Simulation summary

Task: estimate the r²SCAN result for N-on-O substitutional defect near the amorphous Al2O3/amorphous InGaZnO4 heterointerface (3-coordinated site (all Al) in amorphous Al2O3, 1.4 Å away from interface 2) (remark: one site in one model; shallow levels aren't counted; a charge that is stable in HSE06 wasn't tried in r2SCAN).
Answer: stable charge state q at E_F = E_V (amorphous InGaZnO4) 0.00 e and equilibrium defect charge in the n-type limit, E_F = E_C of amorphous InGaZnO4 -1 e